Computed values

Pb2ZrSnO6 (P4mm) by HSE06 -> theoretical min. direct gap 3.749 eV
Ge4SSe2Te (Pm), -1% biaxial strain in the (001) plane by HSE06@PBE -> theoretical min. direct gap 1.148 eV
Ba3ZrTi2O9 (Pmm2), +3.6% biaxial strain in the (001) plane by HSEsol -> theoretical min. direct gap 3.644 eV
HfZrTi2O8 (Cmm2) by PBE0 -> theoretical min. direct gap 4.655 eV